First-principles data

[G0W0 from r²SCAN] cubic SrHg3Ti4O12 (Im-3, no. 204): calculated minimum direct gap minus fundamental gap from G0W0, excluding exciton binding = 0.00 eV
[G0W0 from r²SCAN] triclinic BC20BrF14 (P-1, no. 2): calculated minimum direct gap minus fundamental gap from G0W0, excluding exciton binding = 0.03 eV
[G0W0 from r²SCAN] monoclinic GeNb2O6 (C2/c, no. 15): calculated minimum direct gap minus fundamental gap from G0W0, excluding exciton binding = 0.04 eV
[G0W0 from r²SCAN] cubic RbBaSnNbO6 (F-43m, no. 216): calculated minimum direct gap minus fundamental gap from G0W0, excluding exciton binding = 0.05 eV
[G0W0 from r²SCAN] baddeleyite-type titanium dioxide (P2_1/c, no. 14): calculated minimum direct gap minus fundamental gap from G0W0, excluding exciton binding = 0.05 eV
[G0W0 from r²SCAN] orthorhombic ordered Ga0.5Al0.5P (Pna2_1, no. 33): calculated minimum direct gap minus fundamental gap from G0W0, excluding exciton binding = 0.07 eV
[G0W0 from r²SCAN] KPrCd2S4 (P-3m1) (remark: 4f levels left out): calculated minimum direct gap minus fundamental gap from G0W0, excluding exciton binding = 0.00 eV